First-principles data

Q: What does HSE06 fit to orders, Monte Carlo give for GdIBr (space group P63mc) (transition: either)?
A: The ordering temperature by the fit to orders in HSE06 is 349 K.